{"compound": "the reaction AlH2Cl* → AlHCl* + H* on η2-CuAl(001)", "method": "non-spin-polarized r2SCAN+rVV10//rev-vdW-DF2", "remark": "the same calculation in rev-vdW-DF2 missed its lab check; these minima needn't be the lowest", "activation barrier of the forward step, referenced to the local minimum just before the saddle point [eV]": 0.188, "Ea,rev from the local minimum directly following the TS [eV]": 0.082}